Q: What does r²SCAN-D4//ωB97X-D3(BJ) give for gaseous CH3CHF (name: 1-fluoroethyl radical) (remark: this method's mean absolute error is over its lab check's limit)?
A: The AEA is -0.14 eV.

Q: What does r2SCAN give for Al (aluminum)?
A: The unit-cell edge length a is 3.995 Å.
Experiment gives Al (Fm-3m) a = 4.049 Å (298 K).

Q: What does r²SCAN on HSE06 geometries give for Cr on Si's site in 4H-SiC [P63mc] (4H polytype, charge 0, spin 1, on the quasi-cubic site of Si, about C3v symmetry, nucleus: C with 4 Si at 1.89 to 1.90 Å, 3.11 Å from the atom with the most spin)?
A: The net spin within the atom's Voronoi cell is -0.006 electrons.

Task: estimate the rev-vdW-DF2 result for the CHCHCHCH adsorbate on Ru(0001) (remark: this method missed its lab check).
Answer: ΔE_form (ref. CH4(g) and H2(g)) 2.75 eV

Task: estimate the r²SCAN+rVV10 result for one H2 molecule in SiOCN (amorphous, 11 at% H, model formula Si40O40N18C10H14) (at the minimum-energy site of one simulation cell, centre 2.95 Å from the closest atom of the guest-free glass, closest contact H···H = 2.84 Å) (remark: not checked against measurements; the glass is a bond-switching model).
Answer: solution energy (relative to the free gas, negative if bound) -0.14 eV and ZPE correction to the solution energy 0.05 eV

Q: What does transition-state theory on r²SCAN+rVV10 give for one CO2 molecule in PSG with a 1:8 P:Si atomic ratio (modeled as Si32P4O74) (in the ring of 7 Si, 1 P and 8 O forming one cell's limiting constriction, whose centre lies 2.04 Å from the nearest atom of the undistorted network, shortest contact 2.48 Å for C···O) (remark: not checked against measurements; the glass is a bond-switching model; uncertain by an order of magnitude or more; a real film may be far more permeable)?
A: The log10 P at 200 °C for that cell (dilute-gas permeability P in mol/(m·s·Pa)) is -26.4, the log10 P at 400 °C for that cell (dilute-gas permeability P in mol/(m·s·Pa)) is -23.1 and the log10 P at 900 °C for that cell (dilute-gas permeability P in mol/(m·s·Pa)) is -19.7.

Task: estimate the transition-state theory on optB88-vdW//r²SCAN+rVV10 result for the reaction O-H* + HfCp(OMe)3 → O-Hf(C5H5)(OMe)2* + MeOH (HfCp(OMe)3 = (cyclopentadienyl)trimethoxohafnium) on methylated amorphous SiO2 with 2.8 Si-CH3/nm² and 1.4 OH/nm² (model of SiOCH) (supercell area 1.45 nm², p_gas = 10 Pa) (remark: not checked against measurements; one patch of a glass that a learned potential made; the slab may have a lower form).
Answer: Arrhenius activation energy for desorption of the gaseous product at 250 °C 0.48 eV and lg(k_des/s⁻¹) for gaseous product desorption, T = 250 °C 12.4

Q: What does HSE06 on r²SCAN geometries give for an O atom (bonded to 1 Ga and 3 Zn; 3.55 Å from the defect) at interstitial H (charge -1; as a hydroxyl; nearest metals Zn at 2.4 Å, Ga at 2.4 Å, Zn at 2.6 Å, Ga at 2.9 Å and Zn at 3.2 Å) in amorphous In-Ga-Zn oxide (In:Ga:Zn = 1:3:6) (remark: such values missed their lab check; a learned potential made the glass; it may ionize in a larger cell; metals trap two of the electrons, and in HSE06 such forms are almost never as stable as charge +1)?
A: The ¹⁷O quadrupole coupling C_Q (eQV_zz/h) is -3.34 MHz.

Q: What does PBEsol on r²SCAN+rVV10 geometries give for a freestanding (101)-oriented rutile TiO2 (P42/mnm) film 6 cation layers thick (2×1 supercell, 2 HCl adsorbed on each surface per 50 Å² cell) (remark: not checked against measurements; these methods wrongly put other TiO2 phases below rutile)?
A: The energy above the bulk rutile polymorph (P42/mnm) plus free HCl at 0 K is 41.7 meV per cation.

Task: estimate the r2SCAN result for wurtzite GaN with 16.7% La on the cation sublattice ((0001) film, biaxial strain ε = +2%, one quasi-random cation arrangement in a Ga40La8N48 cell) (remark: not checked against measurements).
Answer: cell parameter a 3.388 Å and cell length c 5.271 Å

Task: estimate the r2SCAN result for an O atom (bonded to 1 In, 1 Ga and 1 Zn; 3.24 Å from the defect) at an O vacancy (charge +2; the missing O was bonded to 4 In; nearest metals In at 2.4 Å, In at 2.6 Å, In at 2.6 Å, In at 2.7 Å and Ga at 3.8 Å) in amorphous indium gallium zinc oxide with an atomic ratio of In:Ga:Zn = 3:2:1 (remark: such values missed their lab check; a learned potential made the glass).
Answer: ¹⁷O quadrupole coupling C_Q (eQV_zz/h) 4.08 MHz and asymmetry parameter of the nuclear quadrupole interaction 0.74

Task: estimate the PBEsol result for the hcp Ru(0001) / C2/m CuAl(010) junction (listed from the bottom up, matched at 11:1 surface cells, strained by up to 2.7%, each crystal's close-packed rows turned from the last one's by 5°) (remark: the same calculation in r2SCAN missed its lab check; an idealized interface; a lower structure may exist).
Answer: work of adhesion between the lower Ru and the upper CuAl 4.31 J m-2

Q: What does CCSD(T)//ωB97X-D3(BJ) give for gaseous AsO2(OH) (name: hydroxodioxoarsenic) (remark: not checked against measurements)?
A: The vertical ionization energy is 12.16 eV, the adiabatic ionisation energy is 11.61 eV, the EA (vertical) is 0.82 eV, the AEA is 2.27 eV and the anion vertical electron detachment energy (VEDE) is 3.28 eV.

Task: estimate the LAK on r²SCAN geometries result for an O atom (bonded to 3 In; 2.96 Å from the defect) at interstitial H (charge +1; as a hydroxyl; nearest metals In at 2.4 Å, In at 2.6 Å, In at 2.7 Å, Zn at 2.7 Å and In at 3.1 Å) in amorphous indium gallium zinc oxide with an atomic ratio of In:Ga:Zn = 4:1:1 (remark: such values missed their lab check; a learned potential made the glass).
Answer: ¹⁷O quadrupole coupling C_Q (eQV_zz/h) 4.42 MHz

Task: estimate the transition-state theory on r²SCAN+rVV10 result for the etch step (*Si)3SiCl + Cl2(g) → (*Si)2SiCl2 + *SiCl (Cl2 breaking the Si-Si back bond) on Si(111) with one H bonded to every outermost Si atom (1.15 nm² slab cell) (remark: this method missed its lab check on barriers; a lower path may exist).
Answer: common logarithm of the reaction frequency per free site in s⁻¹ at 25 °C, gas supplied at 1 Torr -11.5, common logarithm of the reaction frequency per free site in s⁻¹ at 250 °C, gas supplied at 1 Torr -5.5, common logarithm of the reaction frequency per free site in s⁻¹ at 600 °C, gas supplied at 1 Torr -2.2, log10(k/s⁻¹) from the adsorbed state at 25 °C -5.0 and log10(k/s⁻¹) from the adsorbed state at 250 °C 2.3

Task: estimate the r²SCAN-D4//ωB97X-D3(BJ) result for gaseous AsO2H (name: hydridodioxoarsenic) (remark: not checked against measurements).
Answer: vertical ionization energy 11.63 eV, adiabatic ionisation energy 11.26 eV, EA (vertical) 0.79 eV, AEA 2.15 eV and anion vertical electron detachment energy (VEDE) 2.87 eV

Task: estimate the rev-vdW-DF2 result for SiH overlayer on tetragonal MoSi2(112) with Si termination (slab cell with a surface area of 1.24 nm²) (remark: the surface itself rearranges).
Answer: work function at a coverage of 13.7 per nm² 4.43 eV and average QTAIM (Bader) charge per adsorbate at 13.7 nm⁻² -0.02 e

Task: estimate the HSE06 result for N on an outer site of S in free-standing monolayer TiS3 (remark: not checked against measurements).
Answer: neutral-defect formation energy versus N2(g) and α-S 1.98 eV

Task: estimate the r²SCAN ΔSCF on r²SCAN+rVV10 geometries result for a surface Al atom (bonded to 4 O, and to C of the adsorbate; 1.5 Å below the adsorbate-free surface's top heavy atom) beside reacted InMe3 (split into C2H6In (on O) and CH3 (on Al)) on amorphous Al2O3 with 7.2 OH groups/nm² (adsorbed at an areal density of 0.90/nm²) (remark: its lab check passed, but had no case like this; one small patch, and a learned potential made the glass; the surface is metastable, as it has a lower form; other products may be lower).
Answer: Al 2p3/2 core-level shift with respect to the substrate line -0.15 eV, initial-state term of ΔEB(Al 2p3/2) relative to the substrate line -0.15 eV and final-state component of the Al 2p3/2 CLS (referenced to the substrate line) 0.00 eV

Q: What does detailed balance with unit sticking on RPBE//rev-vdW-DF2 give for TiCpCl3 adsorbed on N/Ti-terminated TiN(100) (remark: the same calculation in rev-vdW-DF2 missed its lab check on binding energies)?
A: The log10 of the desorption rate constant in s⁻¹ at 200 °C is 9.3, the log10 of the desorption rate constant in s⁻¹ at 300 °C is 10.6 and the log10 of the desorption rate constant in s⁻¹ at 400 °C is 11.5.

Task: estimate the TASK result for H interstitial near the amorphous HfO2/amorphous In3GaZn2O8 interface (d = 1.7 Å from interface 1 into a-HfO2, bonding: 1 O (q = +1), 1 In + 1 Zn (q = -1)) (remark: one site in one model; its depth differs with its charge; the same calculation in HSE06 missed its lab check).
Answer: (+1/-1) charge transition level above the a-In3GaZn2O8 VBM 1.99 eV

Task: estimate the a collision-limit estimate on r²SCAN-D4//PBE0-D3(BJ) result for the gas-phase reaction GaMeF2 → GaF2 + Me (remark: not checked against measurements).
Answer: common logarithm of an upper bound on the high-pressure-limit rate constant in s⁻¹ at 200 °C -15.5, common logarithm of an upper bound on the high-pressure-limit rate constant in s⁻¹ at 300 °C -9.7 and common logarithm of an upper bound on the high-pressure-limit rate constant in s⁻¹ at 400 °C -5.6

Task: estimate the r²SCAN + Boltzmann transport with a constant relaxation time result for SnP3 (tin triphosphide) [R-3m] (r2SCAN-optimized geometry) (remark: this method missed its lab check on Hall coefficients for a constant mean free path).
Answer: ordinary low-field Hall coefficient RH for B ∥ a at 295 K (negative for electrons) -8.17 ×10⁻¹⁰ m³/C, RH (ordinary, B → 0, B ∥ c, T = 295 K, negative if electron-like) -5.29 ×10⁻¹⁰ m³/C and directionally averaged low-field Hall coefficient R0 at T = 295 K -7.21 ×10⁻¹⁰ m³/C

Task: estimate the HSE06 result for N migration by the vacancy mechanism in CuAu-I ordered InGaAs2 [P-4m2] (an ordered alloy, path: the lowest for long-range travel along one line, on As's site, paired with a vacancy of As, charge +1) (remark: a rival form or path lies close; not checked against measurements).
Answer: migration volume (positive if pressure raises the barrier) 10.6 Å^3, dE_m/dε for in-plane biaxial strain, (001) plane (ε > 0 in tension) 59 meV/%, lowest slope of migration energy versus tensile strain among orientations, uniaxial stress along [100] (tetragonal axes) -74 meV/% and largest (most positive) strain coefficient of the migration barrier over all orientations, uniaxial tension along tetragonal [100] 131 meV/%

Task: estimate the r²SCAN+rVV10//rev-vdW-DF2 result for the reaction Rh(acac)(CO)2* → Rh(acac)(CO)* + CO* on Rh(211) (acac: acetylacetonate) (remark: this method puts whole depositions too far uphill; the slab's lower magnetic state isn't used).
Answer: ΔrE for separately adsorbed species -0.26 eV

Q: What does r²SCAN+rVV10 give for the reaction HfCpCl3 → Hf(C5H5)Cl2* + Cl* (HfCpCl3 = trichloro(cyclopentadienyl)hafnium) at a full inhibitor layer of bis(dimethylamino)dimethylsilane (bound by SiMe2(NMe2)2 → SiC4H12N* + C2H6N*; 1.3 per nm²) on bare W(110) (1.48 nm² cell)?
A: The Bader charge of the reacting W atom at the transition state is 0.06 e, the Bader charge of the reacting Hf atom at the transition state is 2.11 e and the Bader charge of the reacting Cl atom at the transition state is -0.73 e.

Q: What does LDA on r²SCAN+rVV10 geometries give for a shorted metal-ferroelectric-metal structure of Pca2_1 Hf0.5Zr0.5O2(111) with Ru(0001) as top and bottom electrodes (6 cation planes thick, ordered alloy, at -2% biaxial strain, hcp Ru strained to fit the film, abrupt single-domain model, polarization counted from cubic fluorite) (remark: the same calculation in r2SCAN+rVV10 missed its lab check; includes any change in the interface's bonding)?
A: The n-type SBH difference between polarization states (away from minus toward the electrode) is -0.20 eV.

Q: What does ωB97M-V//ωB97X-D3(BJ) give for the gas-phase ion-pair formation e⁻ + GaMe3(NMe3) → GaMe2(NMe3)⁺ + CH3⁻ + e⁻ (remark: not checked against measurements)?
A: The thermochemical threshold Eth(0 K) is 8.01 eV.

Task: estimate the r2SCAN result for a C DB with three Si nearest neighbours near the interface of SiO2/4H-SiC, polar faces (0.8 Å into the 4H-SiC from interface 2, the C face, (000-1), of 4H-SiC against SiO2, total charge 0, reaction: among the atoms of C• + HCl, a step that breaks Cl-H and forms Si-Cl and O-H) (remark: one path at one site in one model; not checked against measurements).
Answer: ΔE_rxn 1.30 eV

Q: What does r²SCAN with semicore states give for an In atom (bonded to 6 O at 2.07 to 2.24 Å) in amorphous indium gallium zinc oxide with an atomic ratio of In:Ga:Zn = 3:1:2 (defect-free, melt-quenched sample 3) (remark: such values missed their lab check, which had only other elements; a learned potential made the glass)?
A: The C_Q (e²qQ/h) of ¹¹⁵In is -176 MHz.

Task: estimate the PBE0-D3(BJ) result for the gas-phase reaction SiMe3(SH) → SiMe3 + SH (remark: not checked against measurements).
Answer: bond dissociation enthalpy (BDE) at 298 K 385.8 kJ mol⁻¹ and reaction entropy at a temperature of 298 K and a pressure of 1 bar 148 J/(mol K)

Task: estimate the r²SCAN molecular dynamics result for the recoil ejection of S from the surface of bare zinc-blende ZnS(110) (single trajectory, S bonded to 3 Zn atoms of the slab and 0.01 Å lower than the highest atom, given 7.819 eV of kinetic energy along the outward normal, 1.22 nm² supercell, T = 0 K).
Answer: largest force drawing S back toward the surface 3.76 eV/Å, outward z-displacement of S at max. force 1.34 Å, zenith angle of the direction of travel as the ejected S clears the surface 43 °, lateral translational energy of S upon detachment from the surface 0.31 eV, kinetic energy of the substrate when S clears the surface 0.43 eV and Δr_max of the slab atoms as the ejected S comes clear 0.77 Å